amorphous Al2O3 surface with an OH density of 7.2 nm⁻², reaction Mo(cht)(CO)3 → Mo(cht)(CO)2* + CO (Mo(cht)(CO)3 = tricarbonyl(cycloheptatriene)molybdenum) at a full inhibitor layer of acetylacetone (enol) (bound by Hacac + OH* → C5H7O2* + H2O; 3.6 per nm²), 1.11 nm² cell, gas at 10 Pa / transition-state theory on ωB97M-V//r2SCAN+rVV10 (remark: not checked against measurements; a surface atom is drawn up, over an unknown barrier; an unconfirmed saddle; one patch of a glass that a learned potential made; the slab has a lower form; with estimated vibrations) / log10 of the rate constant of the reaction from the adsorbed state in s⁻¹ (250 °C): -12.1
t-phase (P42/nmc) HfO2 with La and Sc dopants on 6.25% and 6.25% of the cation sites and compensating vacancies on 3.12% of the O sublattice, stress-free, one quasi-random Hf28La2Sc2O62 cell / LDA (remark: not checked against measurements; the tetragonal cell is distorted, and is tetragonal only on average) / mean optical permittivity: 5.14
gas-phase dissociative electron attachment e⁻ + In(OEt)3 → In(OEt)2 + OEt⁻ / PBE0-D3(BJ)//ωB97X-D3(BJ) (remark: not checked against measurements) / thermochemical threshold energy at 0 K: 1.21 eV
In-Ga-Zn oxide (amorphous, 3:1:1 metal atomic ratio), O atom (bonded to 3 In and 1 Ga; 1.86 Å from the defect) at an O vacancy (charge +2; the missing O was bonded to 2 In and 1 Ga; nearest metals Ga at 1.9 Å, In at 2.2 Å, In at 2.2 Å, In at 3.4 Å and In at 3.8 Å) / HSE06 on r2SCAN geometries (remark: such values missed their lab check; a learned potential made the glass; includes a lasting rearrangement of the glass) / quadrupole coupling C_Q of ¹⁷O: 3.36 MHz
MgO, As_Mg center, charge +1, no free-carrier scattering, 1e20 defects/cm³ / HSE06 (partly with r2SCAN force constants) + T-matrix and Boltzmann transport (remark: the same calculation in r2SCAN missed its lab check on dopants that give free carriers; the defect's scattering is probably a little low) / lattice thermal conductivity at 300 K (free paths limited by boundaries to 20 nm): 17.1 W/(m K) / lattice thermal conductivity at 300 K (free paths limited by boundaries to 100 nm): 26.8 W/(m K) / lattice thermal conductivity at 300 K (free paths limited by boundaries to 1000 nm): 36.0 W/(m K)
TiB2 (space group No. 191), Mo_i center / optB86b-vdW on r2SCAN geometries (remark: not checked against measurements; may not be converged with the cell's size; it pushes an atom of Ti off its site) / solution energy (against bulk Mo): 12.33 eV
addition WO2Cl2(g) + SiH4(g) → WH(O)(SiH3O)Cl2(g) / ωB97X-D3(BJ) / Si-H distance (broken bond, in the product): 4.31 Å / Si-H Mayer bond order (broken bond, in the product): 0.00 / W-H distance (new bond in the product): 1.70 Å / W-H Mayer bond order (new bond in the product): 0.94 / Si-O distance (new bond in the product): 1.67 Å / Si-O Mayer bond order (new bond in the product): 0.98
Si(100)-(2×1), with one F on each dimer atom, etch step (*Si)GeF3 + F(g) → *Si• + GeF4(g) (F• breaking the last Ge-Si back bond, from the Ge side; once the site has reacted with 2 F2; Ge in place of the reacting Si atom), 1.18 nm² cell / HSE06-D3(BJ)//r2SCAN+rVV10 with a CCSD(T) cluster correction (remark: not checked against measurements) / reaction energy (from the separated reactants to the separated products): -2.90 eV
Zn(C2H5)2 + OH → Zn(C2H4)(C2H5) + H2O (abstraction, gas phase) / CCSD(T)//ωB97X-D3(BJ) (remark: the same calculation in ωB97M-V missed its lab check on activation energies; its basis overbinds saddles with such heavy atoms, so the barrier is probably too low) / activation enthalpy at 298 K (from separated reactants, doublet path): -88.8 kJ/mol
Na–Zn pair (neutral atoms, isolated), lowest electronic state found / scalar-relativistic r2SCAN / highest occupied orbital energy (1.6 Å apart): -2.87 eV / highest occupied orbital energy (1.8 Å apart): -2.85 eV / highest occupied orbital energy (2 Å apart): -2.86 eV / highest occupied orbital energy (2.2 Å apart): -2.88 eV / highest occupied orbital energy (2.4 Å apart): -2.92 eV / highest occupied orbital energy (2.6 Å apart): -2.97 eV
Li–K pair (neutral atoms, isolated), lowest electronic state found, the interaction energy over the bare nuclei's repulsion / scalar-relativistic r2SCAN (remark: not checked against measurements) / screening function (0.25 Å apart): 0.290 / screening function (0.3 Å apart): 0.240 / screening function (0.35 Å apart): 0.197 / screening function (0.4 Å apart): 0.163 / screening function (0.45 Å apart): 0.136 / screening function (0.5 Å apart): 0.115
gas-phase WOBr4 fragmenting into WOBr3 and atomic bromine / PBE0-D3(BJ)//ωB97X-D3(BJ) (remark: not checked against measurements) / bond dissociation energy at 0 K: 2.18 eV